First-principles data

## alpha-quartz silica (P3221), silicon-site beryllium, charge -2, C2 symmetry, atom: the defect's Be, with 4 O as neighbours
DFT-r2SCAN results
largest principal self-force constant with all other atoms frozen: 16.0 eV/Å²
self-force constant along the middle principal axis with the rest of the lattice frozen: 14.2 eV/Å²
on-site force constant along the softest direction (all other atoms fixed): 13.9 eV/Å²

## silicon (Si), pair made of interstitial nitrogen and a substitutional antimony dopant, charge 0, Cs symmetry, atom: the defect's N, with 3 Si as neighbours
DFT-r2SCAN results
largest principal self-force constant with all other atoms frozen: 42.5 eV/Å²
self-force constant along the middle principal axis with the rest of the lattice frozen: 16.3 eV/Å²
on-site force constant along the softest direction (all other atoms fixed): 3.08 eV/Å²

## monoclinic hafnium oxide, pair made of oxygen-site sulfur and hafnium-site indium, charge +3, at a 4-fold site of O, C1 symmetry, atom: the defect's S, with 2 O, 1 In and 2 Hf as neighbours
DFT-r2SCAN results
largest principal self-force constant with all other atoms frozen: 34.7 eV/Å²
self-force constant along the middle principal axis with the rest of the lattice frozen: 29.3 eV/Å²
on-site force constant along the softest direction (all other atoms fixed): 12.6 eV/Å²